DFT results

At the r²SCAN level, Ta on Si's site at the 90° Shockley partial in Si [Fd-3m] (Burgers vector 1/6⟨112⟩, line along ⟨110⟩, glide plane (111), core structure: glide set, with the single-period reconstruction, one defect per 15.4 Å of line) shows a distance from Ta to its nearest atom (in the bulk, charge 0) of 2.50 Å, a Löwdin charge of Ta (in the bulk, charge 0) of 0.65 e, a Hirshfeld moment of Ta (in the bulk, charge 0) of 0.65 μB and a relaxation volume (in the bulk, charge 0) of 9.9 Å³.
At the PBEsol on r2SCAN geometries level, the recoil ejection of F from the surface of α-cristobalite SiO2(101) with 4.9 single silanols per nm², then modified (added HF: 0.6 per nm²) (kick along the outward normal to the F atom, which has 1 F-Si bond to the surface and lies 1.62 Å below the highest atom, 1.63 nm² cell at 0 K) (remark: not checked against measurements) shows a frozen-atom removal energy (to take neutral F far away with every atom frozen) of 7.46 eV.
At the PBEsol ΔSCF on r2SCAN+rVV10 geometries level, a Si atom (in a molecule with no bond to the surface; bonded to N and 3 C; one of 2 alike) of intact adsorbed SiMe3(NHSiMe3) on amorphous HfO2 with 6.7 OH per nm² (coverage 0.84 per nm²) (remark: its lab check passed, but had no case like this; one small patch, and a learned potential made the glass) shows a core-level Si 2p3/2 binding energy (from the vacuum level of the adsorbate-free surface, calibrated to one measured line) of 105.40 eV.
According to RPBE//rev-vdW-DF2, Ru(dmbd)(CO)3 adsorbed on Ru(0001) precovered with 7.5 CO per nm² (1.59 nm² cell, dmbd: 2,3-dimethylbutadiene) (remark: the same calculation in rev-vdW-DF2 missed its lab check on clean surfaces; a ligand is bound by another atom than usual; an adsorbed state may be short-lived) has a change in adsorption energy from the clean surface (positive if weaker) of 1.62 eV.